DFT results

We ran an optimally tuned hybrid (PBE-based, with a spin-orbit correction) on YInSe2 in R-3m and found that its calculated energy difference ΔE$_{g}$ between the smallest direct and fundamental band gaps using the optimally tuned (OT) hybrid is 0.87 eV. We ran an optimally tuned hybrid (PBE-based, with a spin-orbit correction) on tetragonal Ga$_{2}$S$_{4}$Zn in P$\bar{4}$2m, tetragonal and found that its calculated energy difference ΔE$_{g}$ between the smallest direct and fundamental band gaps using the optimally tuned (OT) hybrid is 0.00 eV. When orthorhombic AgCs$_{2}$NbS$_{4}$ in Fddd, orthorhombic is calculated with an optimally tuned hybrid (PBE-based, with a spin-orbit correction), the calculated energy difference ΔE$_{g}$ between the smallest direct and fundamental band gaps using the optimally tuned (OT) hybrid is 0.10 eV. We ran an optimally tuned hybrid (PBE-based, with a spin-orbit correction) on TlSe-type InTe$_{2}$Tl and found that its calculated energy difference ΔE$_{g}$ between the smallest direct and fundamental band gaps using the optimally tuned (OT) hybrid is 0.04 eV. We ran an optimally tuned hybrid (PBE-based, with a spin-orbit correction) on monoclinic AsSe$_{2}$ in C2, monoclinic and found that its calculated energy difference ΔE$_{g}$ between the smallest direct and fundamental band gaps using the optimally tuned (OT) hybrid is 0.16 eV. We ran an optimally tuned hybrid (PBE-based) on monoclinic SiC$_{6}$P$_{2}$H$_{18}$Cl$_{4}$ in P2$_{1}$/c, monoclinic and found that its calculated energy difference ΔE$_{g}$ between the smallest direct and fundamental band gaps using the optimally tuned (OT) hybrid is 0.00 eV, its tuned percentage of short-range HF exchange is 42.6 % and its spread of the Wannier function used for tuning is 1.38 Å². We ran an optimally tuned hybrid (PBE-based, with a spin-orbit correction) on CaCd2As2 in P-3m1 and found that its calculated energy difference ΔE$_{g}$ between the smallest direct and fundamental band gaps using the optimally tuned (OT) hybrid is 0.00 eV. When orthorhombic Ba$_{2}$O$_{7}$Sb$_{2}$ in Imma, orthorhombic is calculated with an optimally tuned hybrid (PBE-based, with a spin-orbit correction), the calculated energy difference ΔE$_{g}$ between the smallest direct and fundamental band gaps using the optimally tuned (OT) hybrid is 0.35 eV. We ran an optimally tuned hybrid (PBE-based) on monoclinic C$_{2}$H$_{2}$N$_{6}$ in P2$_{1}$/c, monoclinic and found that its calculated energy difference ΔE$_{g}$ between the smallest direct and fundamental band gaps using the optimally tuned (OT) hybrid is 0.00 eV, its tuned percentage of short-range HF exchange is 47.4 % and its spread of the Wannier function used for tuning is 4.87 Å². We ran an optimally tuned hybrid (PBE-based, with a spin-orbit correction) on orthorhombic CuKLu$_{2}$S$_{4}$ in Cmcm, orthorhombic and found that its calculated energy difference ΔE$_{g}$ between the smallest direct and fundamental band gaps using the optimally tuned (OT) hybrid is 0.18 eV. We ran an optimally tuned hybrid (PBE-based, with a spin-orbit correction) on tetragonal Cs$_{3}$N$_{5}$W$_{2}$ in I4$_{1}$, tetragonal and found that its calculated energy difference ΔE$_{g}$ between the smallest direct and fundamental band gaps using the optimally tuned (OT) hybrid is 0.03 eV. When orthorhombic BaNd$_{2}$S$_{4}$ in Pnma, orthorhombic is calculated with an optimally tuned hybrid (PBE-based) (remark: 4f levels left out), the calculated energy difference ΔE$_{g}$ between the smallest direct and fundamental band gaps using the optimally tuned (OT) hybrid is 0.00 eV, the tuned percentage of short-range HF exchange is 32.2 % and the spread of the Wannier function used for tuning is 2.61 Å².